When CdZnO₂ (space group P4̄m2, #115) is calculated with DFT-r2SCAN, the maximum longitudinal piezoelectric coefficient e_33* is 1.10 C/m², the largest longitudinal piezoelectric charge coefficient is 14.3 pC/N, the highest shear-mode piezoelectric charge coefficient is 29.2 pC/N, the absolute value of the hydrostatic piezoelectric modulus d_h is 0.0 pC/N, the largest longitudinal open-circuit electric field per unit uniaxial stress is 112 mV m/N and the maximum thickness-mode electromechanical coupling coefficient k_t² is 6.1 %. When Ca₂WO₅ (space group C2, #5) is calculated with DFT-r2SCAN, the maximum longitudinal piezoelectric coefficient e_33* is 0.98 C/m², the largest longitudinal piezoelectric charge coefficient is 19.0 pC/N, the highest shear-mode piezoelectric charge coefficient is 22.4 pC/N, the absolute value of the hydrostatic piezoelectric modulus d_h is 5.8 pC/N, the largest longitudinal open-circuit electric field per unit uniaxial stress is 235 mV m/N and the maximum thickness-mode electromechanical coupling coefficient k_t² is 13.4 %. We ran r²SCAN+rVV10 and r²SCAN on SrCaAuBi (space group F4̄3m, #216) and found that its maximum longitudinal piezoelectric coefficient e_33* is 0.06 C/m², its absolute value of the hydrostatic piezoelectric modulus d_h is 0.0 pC/N, its largest longitudinal open-circuit electric field per unit uniaxial stress is 5.1 mV m/N, its maximum thickness-mode electromechanical coupling coefficient k_t² is 0.0 %, its maximum thickness-shear-mode (TSM) coupling coefficient k² is 0.0 % and its largest effective e_31 of a substrate-clamped film is 0.07 C/m². We ran r²SCAN+rVV10 and r²SCAN on Se2S (space group P1) and found that its maximum longitudinal piezoelectric coefficient e_33* is 0.11 C/m², its absolute value of the hydrostatic piezoelectric modulus d_h is 4.3 pC/N, its maximum thickness-mode electromechanical coupling coefficient k_t² is 1.2 %, its largest effective e_31 of a substrate-clamped film is 0.09 C/m² and its max. energy harvesting FoM is 0.13 GPa. We ran r²SCAN and HSE06 on Tb₃FeGaS₇ (space group P6₃, #173) and found that its maximum longitudinal piezoelectric coefficient e_33* is 1.04 C/m², its largest longitudinal piezoelectric charge coefficient is 13.5 pC/N, its highest shear-mode piezoelectric charge coefficient is 14.5 pC/N, its absolute value of the hydrostatic piezoelectric modulus d_h is 4.8 pC/N, its largest longitudinal open-circuit electric field per unit uniaxial stress is 86.0 mV m/N and its maximum thickness-mode electromechanical coupling coefficient k_t² is 6.6 %. When FeSnSbO6 (space group P42nm) is calculated with r²SCAN+U and HSE06, the maximum longitudinal piezoelectric coefficient e_33* is 0.02 C/m², the largest longitudinal piezoelectric charge coefficient is 0.1 pC/N, the highest shear-mode piezoelectric charge coefficient is 0.3 pC/N, the absolute value of the hydrostatic piezoelectric modulus d_h is 0.0 pC/N, the largest longitudinal open-circuit electric field per unit uniaxial stress is 1.0 mV m/N and the maximum thickness-mode electromechanical coupling coefficient k_t² is 0.0 %. When BiO2 (space group Pmc21) is calculated with DFT-r2SCAN, the maximum longitudinal piezoelectric coefficient e_33* is 0.31 C/m², the largest longitudinal piezoelectric charge coefficient is 10.4 pC/N, the highest shear-mode piezoelectric charge coefficient is 22.1 pC/N, the largest longitudinal open-circuit electric field per unit uniaxial stress is 85.6 mV m/N, the maximum thickness-shear-mode (TSM) coupling coefficient k² is 3.3 % and the largest effective e_31 of a substrate-clamped film is 0.30 C/m². We ran r²SCAN+rVV10 and r²SCAN on AgMg₂InTe₄ (space group I4̄2m, #121) and found that its maximum longitudinal piezoelectric coefficient e_33* is 0.13 C/m², its largest longitudinal piezoelectric charge coefficient is 3.6 pC/N, its highest shear-mode piezoelectric charge coefficient is 6.6 pC/N, its absolute value of the hydrostatic piezoelectric modulus d_h is 0.0 pC/N, its largest longitudinal open-circuit electric field per unit uniaxial stress is 44.9 mV m/N and its maximum thickness-mode electromechanical coupling coefficient k_t² is 0.3 %. We ran DFT-r2SCAN on wurtzstannite Cu₂ZnGeS₄ and found that its maximum longitudinal piezoelectric coefficient e_33* is 0.15 C/m², its largest longitudinal piezoelectric charge coefficient is 1.4 pC/N, its highest shear-mode piezoelectric charge coefficient is 2.2 pC/N, its absolute value of the hydrostatic piezoelectric modulus d_h is 0.3 pC/N, its largest longitudinal open-circuit electric field per unit uniaxial stress is 15.2 mV m/N and its maximum thickness-mode electromechanical coupling coefficient k_t² is 0.2 %. When CaYMo₂O₈ (space group I4̄, #82) is calculated with r²SCAN+U and HSE06, the maximum longitudinal piezoelectric coefficient e_33* is 0.09 C/m², the largest longitudinal piezoelectric charge coefficient is 7.3 pC/N, the highest shear-mode piezoelectric charge coefficient is 50.3 pC/N, the absolute value of the hydrostatic piezoelectric modulus d_h is 0.0 pC/N, the largest longitudinal open-circuit electric field per unit uniaxial stress is 50.8 mV m/N and the maximum thickness-mode electromechanical coupling coefficient k_t² is 0.0 %. When PdP₂S₆ (space group C2, #5) is calculated with r²SCAN+rVV10 and r²SCAN, the maximum longitudinal piezoelectric coefficient e_33* is 0.27 C/m², the largest longitudinal piezoelectric charge coefficient is 4.1 pC/N, the highest shear-mode piezoelectric charge coefficient is 8.1 pC/N, the absolute value of the hydrostatic piezoelectric modulus d_h is 0.0 pC/N, the largest longitudinal open-circuit electric field per unit uniaxial stress is 32.6 mV m/N and the maximum thickness-mode electromechanical coupling coefficient k_t² is 0.5 %. We ran r²SCAN+rVV10 and r²SCAN on Mg₅Te₄Se (space group P3m1, #156) and found that its maximum longitudinal piezoelectric coefficient e_33* is 0.34 C/m², its largest longitudinal piezoelectric charge coefficient is 8.9 pC/N, its highest shear-mode piezoelectric charge coefficient is 13.0 pC/N, its absolute value of the hydrostatic piezoelectric modulus d_h is 0.6 pC/N, its largest longitudinal open-circuit electric field per unit uniaxial stress is 125 mV m/N and its maximum thickness-mode electromechanical coupling coefficient k_t² is 2.6 %.